Simulation summary

Compound	Case	Functional	Remark	Formation energy of this charge state above the mean of its two neighbours, positive if never stable, hydride only at -1 [eV]
amorphous In-Ga-Zn oxide (In:Ga:Zn = 3:2:1)	interstitial H (charge 0; as H on metal; nearest metals Ga at 1.8 Å, In at 2.0 Å, Zn at 2.4 Å, In at 2.5 Å and Ga at 2.8 Å)	hybrid DFT (HSE06)	not checked against measurements; a learned potential made the glass; the structure isn't a minimum in HSE06	2.95